Computed values

## TiNb2O6 (space group P42/mnm)
HSE06 with spin-orbit coupling results
minimum direct gap minus fundamental gap from HSE06 with spin-orbit coupling: 0.00 eV
decrease in the HSE06 bandgap on including SOC: 0.02 eV

## MoNbKO6 (space group P41)
HSE06 with spin-orbit coupling results
minimum direct gap minus fundamental gap from HSE06 with spin-orbit coupling: 0.02 eV
decrease in the HSE06 bandgap on including SOC: 0.03 eV

## PdSiS3 (space group Pbam)
HSE06 with spin-orbit coupling results
minimum direct gap minus fundamental gap from HSE06 with spin-orbit coupling: 0.22 eV
decrease in the HSE06 bandgap on including SOC: 0.00 eV

## cubic antiperovskite Sr3SbN
HSE06 with spin-orbit coupling results
minimum direct gap minus fundamental gap from HSE06 with spin-orbit coupling: 0.00 eV
decrease in the HSE06 bandgap on including SOC: 0.09 eV

## PbKP (space group P63mc)
HSE06 with spin-orbit coupling results
minimum direct gap minus fundamental gap from HSE06 with spin-orbit coupling: 0.06 eV
decrease in the HSE06 bandgap on including SOC: 0.15 eV

## BiLa3S3 (space group R3c)
HSE06 with spin-orbit coupling results
minimum direct gap minus fundamental gap from HSE06 with spin-orbit coupling: 0.00 eV
decrease in the HSE06 bandgap on including SOC: 0.20 eV

## Fr4Sr3CaBi4 (space group P4/nmm)
HSE06 with spin-orbit coupling results
minimum direct gap minus fundamental gap from HSE06 with spin-orbit coupling: 0.00 eV
decrease in the HSE06 bandgap on including SOC: 0.49 eV

## GeSe2S (space group Pna21)
HSE06 with spin-orbit coupling results
minimum direct gap minus fundamental gap from HSE06 with spin-orbit coupling: 0.06 eV
decrease in the HSE06 bandgap on including SOC: 0.03 eV

## Ba5Pb2Te4 (space group R-3m)
HSE06 with spin-orbit coupling results
minimum direct gap minus fundamental gap from HSE06 with spin-orbit coupling: 0.05 eV
decrease in the HSE06 bandgap on including SOC: -0.46 eV
band gap calculated using HSE06 without spin–orbit coupling: 0.00 eV

## Ta2BaSe2S2 (space group Pmm2)
HSE06 with spin-orbit coupling results
minimum direct gap minus fundamental gap from HSE06 with spin-orbit coupling: 0.20 eV
decrease in the HSE06 bandgap on including SOC: 0.08 eV

## PtSnTe (space group Pca21)
HSE06 with spin-orbit coupling results
minimum direct gap minus fundamental gap from HSE06 with spin-orbit coupling: 0.13 eV
decrease in the HSE06 bandgap on including SOC: 0.00 eV

## TlAcTe2 (space group Fm-3m)
HSE06 with spin-orbit coupling results
minimum direct gap minus fundamental gap from HSE06 with spin-orbit coupling: 0.34 eV
decrease in the HSE06 bandgap on including SOC: 0.16 eV